{"compound": "amorphous Ta2O5 with 4.7 OH/nm²", "system": "reaction [C5H7O2]* + HfCl4 → Cl* + [C5H7O2]HfCl3* at a full inhibitor layer of acetylacetone (enol) (bound by Hacac + OH* → C5H7O2* + H2O; 3.1 per nm²), 1.27 nm² cell", "method": "ωB97M-V//r2SCAN+rVV10", "remark": "not checked against measurements; in the adsorbed product the ligand only bridges to the surface; one patch of a glass that a learned potential made; the slab has a lower form", "reaction energy from the separated reactants to the adsorbed products [eV]": -1.32}
{"compound": "gas-phase dissociative electron attachment e⁻ + CuCp(SMe2) → Cu(SMe2)⁻ (as loosely held pieces) + Cp", "method": "B2GP-PLYP-D3(BJ)//ωB97X-D3(BJ)", "remark": "not checked against measurements; a ground state's spin is unsure", "0 K thermochemical threshold energy [eV]": 2.78}
{"compound": "amorphous SiO2 with 4.1 OH/nm²", "system": "reaction O-H* + HfCp(OMe)3 → O-Hf(C5H5)(OMe)2* + MeOH (HfCp(OMe)3 = (cyclopentadienyl)trimethoxohafnium) at a full inhibitor layer of bis(dimethylamino)dimethylsilane (bound by SiMe2(NMe2)2 + H* → SiC4H12N* + C2H7N; 2.1 per nm²), 1.45 nm² cell, gas at 10 Pa", "method": "transition-state theory on r2SCAN+rVV10", "remark": "not checked against measurements; one patch of a glass that a learned potential made; the slab has a lower form; with estimated vibrations", "Arrhenius activation energy for reaction from the adsorbed state (250 °C) [eV]": 0.56, "log10 of the prefactor of the reaction from the adsorbed state in s⁻¹ at 250 °C": 8.3, "log10 of the rate constant from the adsorbed state in s⁻¹ at 250 °C": 3.0, "log10 of the backward rate constant (s⁻¹) at 250 °C": 7.3, "log10 of the reaction probability at 250 °C": -9.1}
{"compound": "third transition state in the aqueous cleavage of the Si-O bond of SiF3-OGe(OH)3 (a cluster model of SiGe's oxide) by water (helped by H3PO4)", "system": "3 further explicit waters, etchant at 1 mol/L, associative path; at this point: Si-O breaks and H transfer", "method": "B3LYP-D4/C-PCM", "Si–O distance to the leaving group [Å]": 1.639, "magnitude of the imaginary frequency ν‡ [cm-1]": 53}
{"compound": "gaseous [InH2(OEt)]2", "method": "PBE0-D3(BJ)", "coordination bond length In-H, central atom to ligand [Å]": 1.716, "coordination bond length In-O, central atom to ligand [Å]": 2.158, "IAO charge on the central In [e]": 0.79, "QTAIM charge on the central In [e]": 1.39, "through-space distance between the two central atoms [Å]": 3.333}
{"compound": "monolayer MoS2 + 11.5 Cl/nm² adsorbed", "system": "1.40 nm² cell", "method": "r2SCAN+rVV10", "remark": "a rebuilt layer, which a real surface needn't reach; from a provisional projection", "average ICOHP per intact Mo–S backbond prior to modification, for raised surface Mo coordinated to 5 added Cl [eV]": -3.46, "bond-averaged ICOHP after modification between a lifted surface Mo bound to 5 added Cl and the S neighbours to which it is still back-bonded [eV]": -3.16}
{"compound": "rearranged NH2/NH-terminated amorphous Si3N4 after replacement of 0.9 NH2/nm² with F", "system": "1.16 nm² cell", "method": "HSE06//r2SCAN+rVV10", "remark": "one patch of a glass that a learned potential made", "ΔV_vac relative to the unmodified surface, referenced to the bulk-like potential in the slab interior [eV]": 0.08}
{"compound": "amorphous ternary oxide containing gallium and zinc in a mole ratio of 1 to 1", "system": "Zn atom (neighbours O at 1.90, 1.92 and 2.00 Å; nearest metal Ga at 2.63 Å; 4.88 Å from the defect) at an O vacancy holding one H (charge 0; as H on metal; the missing O was bonded to 1 Ga and 2 Zn; nearest metals Zn at 1.5 Å, Zn at 2.1 Å, Ga at 2.7 Å, Ga at 3.0 Å and Ga at 3.4 Å)", "method": "LAK on r2SCAN geometries", "remark": "not checked against measurements; a learned potential made the glass; the isotropic part lacks core polarization; this form is never the stable one in HSE06", "Fermi contact term a_iso for ⁶⁷Zn [MHz]": 162, "smallest-magnitude ⁶⁷Zn A-tensor principal component [MHz]": 147, "principal ⁶⁷Zn HFCC (middle in magnitude) [MHz]": 152, "zinc-67 principal hyperfine parameter A of largest magnitude [MHz]": 186}
{"compound": "reaction Ru(C2H5)Cp(CO)2* + O* → Ru(C2H5)(CO)2* + cyclo[CH(O)CHCHCHCH]* on Ru(0001)", "method": "harmonic transition-state theory on RPBE//rev-vdW-DF2", "remark": "only an estimate, as no saddle converged", "log10 of the site-normalized forward rate constant in s⁻¹ at unit coverages, 200 °C": -5.0, "log10 of the site-normalized forward rate constant in s⁻¹ at unit coverages, 300 °C": -1.6, "log10 of the site-normalized forward rate constant in s⁻¹ at unit coverages, 400 °C": 0.8, "log10(k_rev/s⁻¹) at 300 °C, per site at unit coverages": -2.3}
{"compound": "a-InGaZnO4 at a low density of 5.53 g/cm³", "system": "In atom (neighbours O at 2.07, 2.08, 2.14, 2.17, 2.28 and 2.35 Å; nearest metal Zn at 2.90 Å; 3.81 Å from the defect) at interstitial H (charge 0; as H on metal; nearest metals Zn at 1.8 Å, In at 2.2 Å, In at 3.0 Å, Zn at 3.1 Å and Zn at 3.3 Å)", "method": "r²SCAN", "remark": "a learned potential made the glass; the structure isn't a minimum in HSE06; this form is never the stable one in HSE06", "spin-up minus spin-down s-electron count in the atomic PAW sphere [electrons]": -0.002, "on-site p spin magnetisation within the PAW radius [electrons]": -0.001, "d-projected spin population within the atomic PAW sphere [electrons]": 0.001}
{"compound": "6-cation-layer rutile (P42/mnm) GeO2(101) slab in vacuum", "system": "2×1 cell, with 1 H2O taken up on each face per 46 Å² cell", "method": "r2SCAN on r2SCAN+rVV10 geometries", "remark": "the same calculation in r2SCAN+rVV10 missed its lab check", "specific surface energy (mean of both faces, relative to the crystal and free H2O at 0 K) [J m⁻²]": 1.24, "total-energy change on adsorption per H2O added to the pristine slab (negative if stabilizing) [eV]": -1.609}
{"compound": "gas-phase reaction Rh(EtCp)(cod) → Rh(EtCp) + cod", "system": "cod: 1,5-cyclooctadiene", "method": "r2SCAN+rVV10//PBE0-D3(BJ)", "remark": "not checked against measurements", "reaction enthalpy at 298 K [kJ mol⁻¹]": 395.5}
{"compound": "dissociation of adsorbed Mo(OH)Cl4 into MoOCl4* and H* on Si-terminated Mo3Si(110)", "method": "RPBE//rev-vdW-DF2", "remark": "this method puts whole depositions too far uphill", "energy change of the surface reaction, each species adsorbed on its own [eV]": 0.25}
{"compound": "CF3C(O)2CHC(O)O adsorbed on Cu(111)", "method": "r2SCAN+rVV10//rev-vdW-DF2", "remark": "the same calculation in rev-vdW-DF2 missed its lab check", "ΔE_form (ref. H2O(g), CH4(g), HF(g), H2(g)) [eV]": 8.51}
{"compound": "polar orthorhombic Hf0.5Zr0.5O2 (space group Pca2_1) with 12.5% of the cations replaced by La and 12.5% by Ta", "system": "stress-free, one quasi-random Hf12Zr12La4Ta4O64 cell, uniform polarization reversal with the polar and spacer layers swapping roles", "method": "r2SCAN+rVV10", "remark": "not checked against measurements; the polar phase is strongly distorted; the saddle didn't fully converge; the band's highest image may be no saddle", "energy barrier for polarization reversal [meV per formula unit]": 16.7}
{"compound": "SiCl4/wz-ZnO(10-10) (clean)", "system": "coverage 0.75 per nm², intact", "method": "r2SCAN+rVV10", "remark": "at best metastable, as a reacted form is lower in r2SCAN+rVV10", "energy cost of deforming the surface to its adsorbed geometry [eV]": 0.03, "ΔE_def of the adsorbate [eV]": 0.02, "ΔE_int of the deformed adsorbate and slab [eV]": -0.77, "adsorption energy contribution from nonlocal vdW correlation [eV]": -0.37, "adsorption-induced change in zero-point energy [eV]": 0.02, "harmonic wavenumber of the highest-frequency adsorbate mode [cm-1]": 639}
{"compound": "NiSi2", "system": "A step (close-packed, with a square microfacet) on the (111) surface, fluorite structure, unreconstructed, terrace ending in a whole Si-Ni-Si layer, one layer high, from the vicinal (223) surface with terraces 15.4 Å wide, second lowest-energy edge termination in PBEsol at midway chemical potentials, whose least coordinated atom is Si with 5 neighbours, with 1 more Si atom per period than the crystal and its terraces would have", "method": "r2SCAN+rVV10 on rescaled PBEsol geometries", "remark": "rough, as it depends on the slab's thickness; such dipoles came out smaller than the few measured ones", "dipole moment per step-edge period μ_step (positive for a work function decrease) [D]": -0.133}
{"compound": "hydrogenated amorphous silicon, with 10% H (modelled as H12Si108)", "system": "reaction Si-Si + NH3 → Si-NH2 + H-Si of one molecule with one Si-Si bond, at one 2.45 Å bond picked for a low product, with the attacked Si bonded to 1 H and 3 Si, and the leaving Si to 4 Si at angles of 109°, 119° and 122° to the bond", "method": "PBE0-D3(BJ) on r2SCAN+rVV10 geometries", "remark": "the same calculation in r2SCAN+rVV10 missed its lab check on reaction energies; a learned potential made the glass; some cells of the glass have a lower form; the energy may include a settling of the glass", "net reaction energy E_rxn (reference: molecule in vacuum and empty glass matrix, negative values favorable) [eV]": -1.63}
{"compound": "clean W(110) surface", "system": "tetrakis(dimethylamido)hafnium adsorbed on a full inhibitor layer of trimethylamine (bound by NMe3 → C3H8N* + ½ H2; 3.4 per nm²), 1.48 nm² cell, gas at 10 Pa", "method": "transition-state theory on optB88-vdW//r2SCAN+rVV10", "remark": "not checked against measurements; with estimated vibrations", "log10 of the equilibrium fractional coverage by the intact molecule at 250 °C, ignoring reactions": -7.8}
{"compound": "monoclinic HfO2", "system": "N–F defect pair (N_i–F_O), in its lowest form at each charge", "method": "r²SCAN", "remark": "not checked against measurements", "defect relaxation volume for q = 0 [Å³]": 7.3, "dE_f/dε for biaxial strain in the (001) plane, tension positive, q = 0 [meV/%]": -10, "∂E_form/∂ε for [100] uniaxial loading with free lateral relaxation, tensile strain positive, charge 0 [meV/%]": -44}
{"compound": "clean TiN(100) slab", "system": "C atom (bonded to 3 H and In; one of 3 alike) of intact adsorbed InMe3, coverage 0.86 per nm²", "method": "r2SCAN ΔSCF on r2SCAN+rVV10 geometries", "remark": "not checked against measurements", "initial-state part of the C 1s shift (relative to C bonded to 3 H and In in gaseous InMe3, after adding the adsorbate-free surface's work function) [eV]": -0.09}
{"compound": "wurtzite-type GaN with scandium substituted on 33.3% of the cation sites", "system": "(0001) film at +2% biaxial strain, one quasi-random Ga32Sc16N48 cell", "method": "PBEsol", "remark": "the same calculation in r2SCAN+rVV10 missed its lab check", "high-frequency dielectric constant perpendicular to the c axis": 6.35, "extraordinary component of the high-frequency dielectric tensor, E ∥ c": 6.58}
{"compound": "a 5-atom Sn cluster on monolayer WSe2", "system": "lowest flat-lying form", "method": "r2SCAN+rVV10", "closest Sn···Sn contact within the cluster [Å]": 2.82, "shortest interatomic distance to Se in the surface [Å]": 3.17, "overall charge state of the cluster from Bader charge analysis [e]": 0.24, "Hirshfeld net spin population N↑ − N↓ of the cluster [μ_B]": 1.7, "cluster adhesion energy referenced to the unrelaxed gas-phase cluster in its supported shape (positive means bound) [eV]": 1.00}
{"compound": "gaseous TiF3", "system": "name: titanium trifluoride", "method": "binary-encounter-Bethe (BEB) theory on Hartree-Fock orbitals with an ωB97M-V threshold", "remark": "not checked against measurements; Hartree-Fock's electronic state may differ from DFT's", "total electron-impact ionization cross section at 70 eV [Å²]": 5.16, "total electron-impact ionization cross section at 100 eV [Å²]": 5.66, "total electron-impact ionization cross section at 200 eV [Å²]": 5.36, "total electron-impact ionization cross section at 500 eV [Å²]": 3.63, "total electron-impact ionization cross section at 1000 eV [Å²]": 2.33}
{"compound": "YAl3N4", "space_group": "Cm", "system": "Al-site Cu (Cu_Al), an ordered alloy, on the 2a site with 4 N neighbours at a mean 1.96 Å", "method": "r2SCAN with HSE06 band edges", "remark": "less sure for a partly filled d or f shell; a charge may not be stable; an unsure finite-size correction; the carriers may be the host's own; the host's gap may be too narrow; this method missed its lab check", "(4+/3+) level relative to the valence band maximum [eV]": 0.25, "(4+/3+) level's depth below the conduction band minimum [eV]": 3.46}
{"compound": "perovskite SrTiO3:Ba (3 Ba_Sr per 4 f.u.)", "system": "lowest arrangement found, (001) film at 0% biaxial strain, space group Pm", "method": "r2SCAN+rVV10", "remark": "not checked against measurements; for one orientation of the dopants", "strain energy referenced to the fully relaxed, stress-free cell [meV per formula unit]": 0.2, "½(σ_11 + σ_22) in the film plane (positive when tensile) [GPa]": -0.1}
{"compound": "amorphous In-Ga-Zn oxide (In:Ga:Zn = 2:1:3)", "system": "Ga atom (with a share of the trapped electrons; neighbours O at 1.89, 1.93 and 1.96 Å; nearest metal In at 2.83 Å; 1.55 Å from the defect) at an O vacancy (charge 0; the missing O was bonded to 1 In, 2 Ga and 1 Zn; nearest metals Ga at 1.5 Å, In at 1.9 Å, Zn at 2.0 Å, Ga at 2.4 Å and In at 3.2 Å)", "method": "r²SCAN", "remark": "not checked against measurements; a learned potential made the glass; with the core hole its sign may differ", "Ga 1s binding energy shift without final-state effects, relative to the Ga average in the defect-free film [eV]": 0.14, "initial-state Ga 1s core-level binding energy shift relative to the same atom in the defect-free structure [eV]": -0.01}
{"compound": "B and Lu co-doped wurtzite AlN (8.33% and 8.33% of cation sites, respectively)", "system": "stress-free, one quasi-random Al40B4Lu4N48 cell, single domain", "method": "r2SCAN+rVV10", "remark": "not checked against measurements", "piezoelectric tensor component e33 [C m⁻²]": 1.60, "piezoelectric tensor component e31 [C m⁻²]": -0.50, "piezoelectric tensor component e15 [C m⁻²]": -0.28, "e31,f [C m⁻²]": -1.08}
{"compound": "amorphous hydrogenated silicon carbonitride (a-SiCN:H) containing 21 at.% hydrogen (Si46N32C26H28 model)", "system": "one HF molecule, at one cell's lowest site, centred 2.01 Å from the nearest atom of the undisturbed glass, closest contact H to N 1.62 Å", "method": "PBE0-D3(BJ) on r2SCAN+rVV10 geometries", "remark": "not checked against measurements; the glass is a bond-switching model; for the intact gas, which may also react with the glass", "incorporation energy E_inc (free-gas reference, negative means bound) [eV]": -0.65}
{"compound": "amorphous ternary oxide containing gallium and zinc in a mole ratio of 5 to 1", "system": "Ga atom (bonded to 4 O; 3.52 Å from the defect) at interstitial H (charge +1; as a hydroxyl; nearest metals Ga at 2.3 Å, Ga at 2.4 Å, Zn at 2.4 Å, Ga at 2.7 Å and Ga at 2.8 Å)", "method": "HSE06 on r2SCAN geometries", "remark": "such values missed their lab check; a learned potential made the glass", "C_Q (e²qQ/h) of ⁷¹Ga [MHz]": 15.3}
{"compound": "amorphous phase of In-Ga-Zn-O with 1:4:1 cation stoichiometry", "system": "O atom (bonded to 3 Ga; 2.59 Å from the defect) at interstitial H (charge -1; as H on metal; nearest metals Ga at 1.5 Å, Zn at 1.7 Å, Ga at 2.9 Å, Ga at 3.3 Å and Ga at 3.4 Å)", "method": "r²SCAN", "remark": "such values missed their lab check; a learned potential made the glass; usually not the lowest form at this charge", "¹⁷O quadrupole coupling C_Q (eQV_zz/h) [MHz]": 5.09, "η (EFG)": 0.52}
{"compound": "amorphous phase of In-Ga-Zn-O with 3:1:2 cation stoichiometry", "system": "Ga atom (bonded to 5 O; 2.62 Å from the defect) at interstitial H (charge -1; as a hydroxyl; nearest metals Zn at 2.5 Å, Ga at 2.6 Å, Zn at 2.6 Å, Zn at 2.6 Å and In at 2.7 Å)", "method": "r²SCAN", "remark": "not checked against measurements; a learned potential made the glass; it may ionize in a larger cell; metals trap two of the electrons, and in HSE06 such forms are almost never as stable as charge +1; includes a lasting rearrangement of the glass; without the cell's charged background, about 0.2 eV higher per unit of positive charge; with the core hole its sign may differ", "Ga 1s binding energy shift without final-state effects, relative to the Ga average in the defect-free film [eV]": 0.01, "initial-state Ga 1s core-level binding energy shift relative to the same atom in the defect-free structure [eV]": -0.35}